According to r²SCAN, a (0001)-oriented GaHg<sub>3</sub>Er<sub>2</sub> surface (P3m1) has a surface energy of 1.09 J/m2.
At the Boltzmann equation in the hybrid HSE06 level, CuCsPTeSe<sub>2</sub> (P2<sub>1</sub>/c) (temperature: 300) shows a mean lattice thermal conductivity in HSE06 at 300 K of 0.25 W/(m K), a lattice thermal conductivity in its worst direction at 300 K by the Boltzmann equation in HSE06 of 0.13 W/(m K), a ratio of the best direction's lattice thermal conductivity to the worst's at 300 K by the Boltzmann equation in HSE06 of 3.63, a mean width of the phonons, as a share of their frequency, at 300 K by the Boltzmann equation in HSE06 of 7.40 % and a share of the lattice thermal conductivity that is tunnelling between modes at 300 K by the Boltzmann equation in HSE06 of 39.00 %.
According to HSE, Cd<sub>2</sub>Hf<sub>2</sub>C<sub>3</sub>N<sub>8</sub> (R-3m) has a calculated least direct gap of 3.78 eV.
According to r2SCANh, KAgS (Cmcm) has a net moment of 0.00 μB/atom.